Calculations on Ca3AlSb3 (space group No. 62) (300 K) with r2SCAN+rVV10 yield a v_median of heat carriers along the axis of largest κ of 1.6 km/s and a median lifetime of heat-carrying phonons along the direction of highest thermal conductivity of 12 ps. Calculations on ThSi2-type BaGe2 with r2SCAN yield a phonon energy at which the cumulative resistivity at 77 K reaches 50% of its total of 9.2 meV. Calculations on Sr3YRhO6 (space group No. 167) with r2SCAN yield a phonon contribution to the Helmholtz free energy (T = 50 K) of 54 meV per atom, a phonon contribution to the Helmholtz free energy (T = 100 K) of 52 meV per atom, a phonon contribution to the Helmholtz free energy (T = 200 K) of 42 meV per atom, a phonon contribution to the Helmholtz free energy (T = 298 K) of 22 meV per atom, a phonon contribution to the Helmholtz free energy (T = 600 K) of -75 meV per atom and a phonon contribution to the Helmholtz free energy (T = 1000 K) of -262 meV per atom. Calculations on Sr2ZnBiN (space group No. 11) with r2SCAN and r2SCAN+rVV10 yield an ε(0) of 18.8. Calculations on KAl(BH4)4 (space group No. 70) with r2SCAN yield an enthalpy of formation of -0.23 eV/atom. Calculations on hole-type charge carriers in half-Heusler NbIrGe with r2SCAN+SOC (remark: The undoped crystal's own electrons and holes change the coefficient by 10 μV/K or more up to 10¹⁹ per cm³ at 900 K, and the second set's often at heavier doping and lower temperature too. Those values hang on the gap, and on giving electrons and holes the same relaxation time. HSE06 gives these bands a gap of 1.27 eV) yield a 300 K Seebeck coefficient when doped to 1e+18 carriers per cubic centimeter of 622 μV/K, a 300 K Seebeck coefficient when doped to 1e+19 carriers per cubic centimeter of 425 μV/K, a 300 K Seebeck coefficient when doped to 1e+20 carriers per cubic centimeter of 237 μV/K and a 300 K Seebeck coefficient when doped to 1e+21 carriers per cubic centimeter of 103 μV/K. Calculations on electrons in the conduction band of monoclinic LaTaO4 (space group No. 14) with r2SCAN+SOC yield a maximum PF/τ at 300 K of 19 ×10¹⁰ W/(m K² s), a maximum PF/τ at 600 K of 37 ×10¹⁰ W/(m K² s) and a maximum PF/τ at 900 K of 50 ×10¹⁰ W/(m K² s). Calculations on SrMg2O3 (space group No. 71) with r2SCAN yield an average vibrational frequency of the strontium atoms of 132 1/cm, an average vibrational frequency of the magnesium atoms of 366 1/cm and an average vibrational frequency of the oxygen atoms of 401 1/cm.